- AgTeSe3 (C2/m, No. 12): r²SCAN+rVV10 states at Fermi level with spin-orbit coupling 0.26 per eV per atom
- V2RhIr (P4/mmm): r2SCAN meta-GGA states at Fermi level with spin-orbit coupling 1.03 per eV per atom, cohesive energy with spin-orbit coupling 5.71 eV/atom